α-cristobalite SiO₂(101) with a single-silanol density of 4.9 nm⁻², band of the Si-O stretch of OH bonded to Si (mixed with the motion of the slab's own bonds; 4 modes per cell) at the reacting site after the step In-O-H* + HfCl4 → In-O-HfCl3* + HCl (earlier: InMe3 binds at O-H and loses Me as CH4, then H2O replaces the grafted group's Me with OH, releasing CH4 (twice)), 1.6 nm² cell | DFT-PBEsol (remark: another conformer than in r2SCAN+rVV10; the product may have lower forms) | mean length of the bonds involved in the stretch 1.630 Å